Calculated properties

At the r2SCAN with half a core hole level, an O atom (neighbours Zn at 1.90 Å (which has 4 O), Zn at 1.92 Å (4 O), Zn at 1.97 Å (4 O), Zn at 2.05 Å (4 O)) in amorphous In-Ga-Zn oxide (In:Ga:Zn = 1:1:2) (defect-free, quenched sample 5, 1 eV broadening, energy scale calibrated to ZnO's measured peak) (remark: such values missed their lab check; a learned potential made the glass) shows an onset energy of the oxygen K-edge NEXAFS spectrum at the 0.25 Mb level of 532.24 eV, a centre of gravity of the oxygen K-edge X-ray absorption spectrum over 528–548 eV of 539.14 eV, a 1st peak energy in O K-XANES (of 4 peaks) of 534.5 eV, an energy of the 2nd of 4 maxima in the oxygen K-edge X-ray absorption spectrum of 536.5 eV, an O K-edge absorption peak energy (3rd of 4 peaks) of 541.5 eV and an energy position of peak 4 of 4 in the O K-edge X-ray absorption near-edge structure of 545.2 eV.
At the r2SCAN level, the recoil ejection of TiO3 from the surface of clean TiN(100) after replacing N with 2 O at 2.8 nm⁻² (TiO3 kicked as a unit along the outward surface normal, shared ligands included, bound by 3 Ti-N and 8 O-Ti bonds, Ti 1.64 Å below the topmost atom, 0.71 nm² supercell, T = 0 K) shows a pre-recoil average Bader net charge of the titanium atoms bonded to it of 1.81 e.
According to harmonic transition-state theory on r2SCAN+rVV10//rev-vdW-DF2, HCHO* → CH2* + O* on Ru(0001) with 1.3 2,3-dimethylbutadiene molecules per nm² preadsorbed (1.59 nm² cell, dmbd: 2,3-dimethylbutadiene) (remark: the same calculation in rev-vdW-DF2 missed its lab check on clean surfaces' barriers; any barrier to entering the layer is left out) has a log10 of the reactive uptake coefficient at 300 °C, excluding site blocking by the layer of 0.0.
According to HSE06, a pair made of a Ti substitutional on Al and a Ga substitutional on Al (Ti_{Al}–Ga_{Al}) in wurtzite AlN (space group P63mc, no. 186) (charge 0, spin 1/2, about C1 symmetry, nucleus: Ga with 4 N at 1.93 to 1.96 Å, part of the defect, 3.19 Å from the atom with the most spin) (remark: the sign means little, as η is near 1) has an e²qQ/h for ⁶⁹Ga of 6.65 MHz and a η_EFG of 0.97.